Calculated properties

* Mg1 O8 Si2 Zn3 in No. 5, neutral point defect V_Zn (site 1 of 2), 28 atoms/cell: r²SCAN calculated widest band gap in the vicinity of the Fermi level 3.863 eV, calculated E_LUMO − E_HOMO 0.000 eV
* Cs2LuAgCl6 in Fm-3m: GGA-PBEsol calculated widest band gap in the vicinity of the Fermi level 3.457 eV, calculated E_LUMO − E_HOMO 3.457 eV
* Bi2 Cl2 S1 Se1 in No. 156: r2SCAN0 calculated widest band gap in the vicinity of the Fermi level 2.933 eV, calculated E_LUMO − E_HOMO 2.933 eV
* Cu2 Hf1 S1 Se2 in No. 2, neutral point defect Xeᵢ, 24 atoms/cell: TASK (remark: doubtful) calculated widest band gap in the vicinity of the Fermi level 0.636 eV
* molybdenum bismuth fluoride MoBiF₆ in No. 148: DD-RSH-CAM calculated widest band gap in the vicinity of the Fermi level 5.883 eV, calculated E_LUMO − E_HOMO 5.883 eV, maximum site-projected spin moment 2.683 μ_B
* Hf3GeO8 in I-42m, Ga substituting for Ge, 1 in 4: HSE calculated widest band gap in the vicinity of the Fermi level 6.241 eV, calculated E_LUMO − E_HOMO 0.000 eV
* indium gallium aluminum nitride InGaAlN₃ in No. 9: WC calculated widest band gap in the vicinity of the Fermi level 1.637 eV, calculated E_LUMO − E_HOMO 1.637 eV
* Mg2Cd2Se3Te in C2, Cu substituting for Cd, 8.33% Cu: RS-DDH calculated widest band gap in the vicinity of the Fermi level 1.370 eV, total magnetic moment per cell 1 μ_B, maximum site-projected spin moment 0.360 μ_B